Gd₃CCl₃ (I4₁32) by r2SCAN → Gd 5d electron count per atom (filled states) 1.9, centre of gravity of the occupied Gd 5d states with respect to the Fermi energy -3.45 eV, Gd 4f electron count per atom (filled states) 7.1, centre of gravity of the occupied Gd 4f states with respect to the Fermi energy -5.80 eV, C 2p electron count per atom (filled states) 3.3, centre of gravity of the occupied C 2p states with respect to the Fermi energy -2.62 eV